Simulation summary

Q: What does vdW-DF-cx give for α-Bi$_2$SeO$_5$?
A: The calculated band gap is 2.8 eV.

Q: What does HSE06 give for ScPb (Pnma, #62)?
A: The calculated band gap is 0.0 eV.

Q: What does HSE03 give for La2TbAg (I4/mmm)?
A: The calculated band gap is 0.0 eV.

When unstrained CdSnO3 (ilmenite, R-3) is measured, the band gap is 3.07 eV.
Q: What does HSE06 give for ilmenite cadmium metastannate (R-3, #148) (-1% [11-20] uniaxial strain)?
A: The calculated band gap is 2.9 eV.

Task: estimate the MN15-L result for CoAg3 (Pm-3m).
Answer: calculated band gap 0.0 eV

Task: estimate the r2SCAN+D3(BJ) result for CH$_7$P$_7$O$_4$ (Pc, #7) (at a pressure of 3 GPa).
Answer: calculated band gap 1.3 eV

Q: What does PBEsol give for Mg$_3$RuPd$_2$InGe$_2$ (Amm2, #38)?
A: The calculated band gap is 0.0 eV.

Task: estimate the GW (G0W0 from PBE) result for K$_2$NaNF$_6$ (Fm-3m, #225).
Answer: calculated band gap 5.8 eV